Simulation summary

Calculations on *CH2NH2 → *CH2NH + *H over Mo(321) with non-spin-polarized r²SCAN+rVV10//rev-vdW-DF2 (remark: the same calculation in rev-vdW-DF2 missed its lab check; these minima needn't be the lowest) yield a forward reaction barrier relative to the local minimum directly before the TS of 1.011 eV and a reverse barrier from the local minimum just after the transition state of 0.814 eV. With r²SCAN+rVV10 with HSE06 band edges, we obtain for ruthenium at an interstitial site in cubic InP in F-43m (remark: a lower state may be missing; a charge may not be stable) a most positive stable charge state of 2 e. Calculations on the reaction CH3N* → CH2N* + H* on Si-terminated IrSi(011) (axes b < a < c) with rev-vdW-DF2 yield a dTS(C-H), breaking bond of 1.55 Å, a magnitude of the TS imaginary frequency with the slab atoms held fixed of 808 cm⁻¹, a net Bader charge on the adsorbate in the activated complex of -1.15 e and a zero-point vibrational energy correction to the forward reaction barrier of -0.14 eV. Calculations on GeH4 adsorbed on bare Si(100), with buckled dimers (p(2×2)) (coverage 0.85 per nm², intact) with r²SCAN+rVV10 (remark: this method missed its lab check; at best metastable, as a reacted form is lower in r2SCAN+rVV10) yield an adsorption energy, negative when adsorption is favourable of -0.48 eV. With r²SCAN+rVV10, we obtain for a Cl atom (bonded to Nb; one of 5 alike) of intact adsorbed NbCl5 on amorphous Al2O3 with 7.2 OH per nm² (coverage 0.90 per nm²) (remark: one small patch, and a learned potential made the glass; the surface is metastable, as it has a lower form) a d(Cl–Nb) of 2.33 Å and a height along the surface normal, measured from the adsorbate-free slab's topmost heavy atom of 2.3 Å. Calculations on a Ti atom (in C6H18N3Ti; bonded to 3 N, and to O of the surface) of reacted Ti(NMe2)4 (split into C6H18N3Ti (on O and Zn) and C2H6N (on Ga)) on bare amorphous InGaZnO4 (coverage 0.86 per nm²) with HSE06 ΔSCF on r²SCAN+rVV10 geometries (remark: its lab check passed, but had no case like this; one small patch, and a learned potential made the glass; its calibration, in a metal, may not carry over; other products may be lower; less sure, as electrons probably drifted into a level that the hole pulls down; less sure for a transition metal in a compound) yield a Ti 2p3/2 binding energy (referenced to the vacuum level of the adsorbate-free surface, calibrated to one measured line) of 462.81 eV. With r²SCAN-D4//PBE0-D3(BJ), we obtain for the gas-phase reaction AlH2Me → AlH + CH4 (remark: not checked against measurements) a ΔH_298K for the reaction of 130.0 kJ mol⁻¹. Calculations on Na on In's site in bixbyite In2O3 in Ia-3 (charge -1, spin 1/2, on the In site with 6 O at a mean 2.18 Å, about C1 symmetry, nucleus: In with 6 O at 2.08 to 2.40 Å, 2.4 Å from the atom with the most spin) with r²SCAN on HSE06 geometries (remark: this charge is never the stable one) yield a NQCC of ¹¹⁵In of 117 MHz and a ∫(ρ↑ − ρ↓) dV over the atom's Voronoi cell of -0.006 electrons. With PBE0-D3(BJ), we obtain for gaseous Bi(CF3)Cl2 a μ of 3.65 D, an E(HOMO) of -8.31 eV, a theoretical HOMO-LUMO separation of 5.89 eV, a zero-point vibrational energy of 40.7 kJ mol⁻¹, an entropy at 298 K and standard pressure of 411 J/(mol K) and a strongest infrared absorption peak, harmonic wavenumber of 1115 cm⁻¹. With HSE06 on r²SCAN geometries, we obtain for 4H-SiC (space group P6₃mc) in which In replaces 6.25% of the C atoms (3.0×10²¹ cm⁻³) (periodic neutral impurity centers of 3m symmetry, hexagonal site with a first shell of 4 Si, pristine r2SCAN lattice vectors, non-SOC calculation) (remark: not checked against measurements; another form is close in energy, and other methods may prefer it; the conduction band edge is ill-defined) a shift on doping of the fourth-lowest level into which the conduction band edge splits (majority spin) of 0.360 eV and a spectral weight of the fourth-lowest level into which the conduction band edge splits (majority spin) of 16 %. With r²SCAN, we obtain for a free-standing 1.77 nm thick (001) film of NbAs in I41md (12 atomic layers, unlike faces with the top one Nb-terminated, with 8.3 H atoms/nm² adsorbed in an ordered layer on the top face, 300 K, current along the less conductive in-plane <100> axis, by projection on atomic spheres) (remark: magnetic here, unlike the bulk, perhaps spuriously; functionals differ widely on its moments) a G_layer/G_total (ballistic, layer 12 from the top, As) of 12.2 %. Calculations on the aqueous cleavage of the Hf-O bond of Hf(OH)2F-OHf(OH)3 (a cluster model of HfO2) by acid hydrolysis with H3O⁺ (3 further explicit waters, etchant at 1 mol/L, hydrolysis) with ωB97M-V/SMD//B3LYP-D4 (remark: this method missed its lab check; includes the metal's uptake of water; the metal may hold too few waters; forms with a further bridge, which can be much lower, were left out) yield a relative Gibbs energy of the pre-reactive complex (25 °C, separated reactants as zero) of -145.9 kJ mol⁻¹, a G(TS) − ΣG(isolated reactants) for Hf–O bond cleavage at 25 °C of -79.8 kJ mol⁻¹ and a G_rel of the product complex (25 °C, reference: infinitely separated reactants) of -98.1 kJ mol⁻¹.